{"formula": "BaMgVN₃", "sg": "Cmcm, #63", "xc": "DFT (r2SCAN)", "net magnetic moment [μB/atom]": 0.00}
{"formula": "PdSb₃₂O₄₇", "sg": "P1, #1", "xc": "HSEsol", "computed band gap [eV]": 2.21}
{"formula": "Ag₂Cu₂Te₃I₂", "sg": "P3̄m1, #164", "case": "(101̄6) face", "xc": "r2SCAN+rVV10", "remark": "perhaps lowered by a distortion", "surface energy [J/m2]": 0.18}
{"formula": "ScTiPd₂", "sg": "Fm3̄m, #225", "case": "(111) face", "xc": "DFT (r2SCAN)", "remark": "perhaps lowered by a distortion", "surface energy [J/m2]": 1.49}
{"formula": "Hf₂In₄Sn", "sg": "P4/mbm, #127", "case": "(310) face", "xc": "DFT-PBEsol", "work function [eV]": 4.13}
{"formula": "CdZnSi2P4", "sg": "I-4", "xc": "hybrid DFT (HSE06)", "computed band gap [eV]": 2.12}
{"formula": "tungstyl chloride", "sg": "Cc, #9", "xc": "r2SCAN+D4", "bulk modulus [GPa]": 30}
{"formula": "PtBr2F2", "sg": "P21/c", "xc": "r2SCAN+rVV10", "net magnetic moment [μB/atom]": 0.00}
{"formula": "ditantalum pentoxide", "sg": "C2/m, #12", "xc": "DFT-PBEsol", "bulk modulus [GPa]": 69}
{"formula": "Sc₃C₂", "sg": "C2/m, #12", "xc": "DFT (r2SCAN)", "bulk modulus [GPa]": 105}
{"formula": "Au₂SiS₃", "sg": "Cmce, #64", "xc": "r2SCAN+rVV10", "volume [Å³/atom]": 24.8}
{"formula": "Ru3Pt", "sg": "Pmma", "xc": "DFT (r2SCAN)", "volume [Å³/atom]": 13.9}
{"formula": "Y₃Mn₂Co₄", "sg": "I4₁/amd, #141", "xc": "DFT (r2SCAN)", "shear modulus [GPa]": 28, "Young's modulus [GPa]": 78}
{"formula": "Ba₁₃LaAcSn₁₃O₄₂", "sg": "P1, #1", "xc": "B3LYP", "volume [Å³/atom]": 14.8}
{"formula": "GaSe", "sg": "P-3m1", "xc": "vdW-DF-cx", "formation energy [eV/atom]": -0.54, "measured": "GaSe (phase not stated): formation enthalpy -146.4 kJ/mol (298 K)"}
{"formula": "Nb₇Ge₂C₆", "sg": "R3̄m, #166", "case": "He in an interstitial position", "xc": "DFT (r2SCAN)", "binding energy of one added He atom [eV]": -1.91, "volume that one added He atom takes up [Å³]": 4.6, "change of the cell's net moment with one He atom added [μB]": 0.00}